DFT results

* V$_{2}$Ni$_{3}$Pd$_{2}$ (C2/m): r2SCAN meta-GGA elastic constant C$_{11}$ 318 GPa, elastic constant C$_{12}$ 178 GPa, elastic constant C$_{13}$ 138 GPa, elastic constant C$_{22}$ 277 GPa, elastic constant C$_{23}$ 190 GPa, elastic constant C$_{33}$ 295 GPa
* Pb3Mn5V2O16 (P-3m1): r²SCAN+U shifted to the HSE06 gap index of refraction at 589 nm for light polarized perpendicular to the c-axis 2.96, index of refraction for c-polarized light (589 nm) 3.05
* Sc$_{7}$Pt$_{2}$S$_{2}$ (Imm2): r2SCAN meta-GGA volume per atom 19.7 Å³/atom
* K2MnZr3S8 (R3m): r²SCAN+rVV10 volume per atom 26.6 Å³/atom
* SrZn$_{5}$ (Pnma): r2SCAN meta-GGA color coordinate L* 83, a* value -1, b* value -1, C* 1
* Sc$_{2}$Ti$_{2}$Ge$_{2}$C (I4/mmm): r2SCAN meta-GGA average partial charge on scandium by Bader partitioning 1.57 e, average partial charge on titanium by Bader partitioning 1.40 e, average partial charge on germanium by Bader partitioning -1.92 e, average partial charge on carbon by Bader partitioning -2.11 e
* HfZr$_{2}$Fe$_{4}$As$_{4}$ (Pm): r2SCAN meta-GGA hafnium electric field gradient (V$_{zz}$) -8.39 ×10²¹ V/m², quadrupole asymmetry parameter for hafnium 0.20, Hf quadrupolar coupling constant C$_{Q}$ (absolute value) 683 MHz, highest ν$_{NQR}$(Hf) 146 MHz
* YRh$_{2}$Ga$_{2}$ (P4/nmm): r2SCAN meta-GGA yttrium 4d occupation number per atom 1.8, occupied Y 4d band centre relative to E$_{F}$ -2.72 eV, rhodium 4d occupation number per atom 8.4, occupied Rh 4d band centre relative to E$_{F}$ -2.61 eV, gallium 4s occupation number per atom 1.1, occupied Ga 4s band centre relative to E$_{F}$ -7.06 eV
* Ba$_{3}$Ga$_{2}$Ge$_{2}$ (C2/m): r2SCAN meta-GGA Im ε$_{inter}$ at ħω = 0.5 eV 23, Im ε$_{inter}$ at ħω = 0.75 eV 21, Im ε$_{inter}$ at ħω = 1 eV 14, Im ε$_{inter}$ at ħω = 1.25 eV 11, Im ε$_{inter}$ at ħω = 1.5 eV 12, Im ε$_{inter}$ at ħω = 2 eV 13
* RbLiCrTe3 (P21/m): r²SCAN+rVV10 ΔH$_{f}$ -0.78 eV/atom
* WCrRhIr (Pmmm): r2SCAN meta-GGA ρλ product along the least favorable axis 13.9 ×10⁻¹⁶ Ω m²
* Ti$_{2}$TaNb (P4/mmm): r2SCAN meta-GGA wavelength of the reflectance dip 510 nm, reflectivity at the dip 42 %
* CsSbS$_{2}$ (P2$_{1}$/c): r²SCAN with spin–orbit coupling spin-orbit-induced spin splitting in the valence band 0.00 meV, valence-band spin-splitting strength α$_{v}$ 0.00 eV Å, spin-splitting energy ΔE (CB) 0.00 meV, conduction-band spin-splitting coefficient α 0.00 eV Å
* LaCoSb3 (Pbcm): r2SCAN meta-GGA cobalt site moment 0.78 μB
* LiMnF$_{4}$ (I4$_{1}$md): HSE06 hybrid DFT calculated electronic band gap 3.88 eV
* CsCuFeF6 (P1): r²SCAN+U shifted to the HSE06 gap photon energy hν at the 1 per micron onset of direct absorption 4.04 eV, calculated absorption onset energy minus bandgap 0.02 eV, photon energy hν at the 10 per micron onset of direct absorption 4.88 eV, absorption coefficient at 589 nm from direct transitions 0.00 per μm, theoretical maximum power conversion efficiency of a 0.5 μm thick solar cell from direct absorption 0.0 %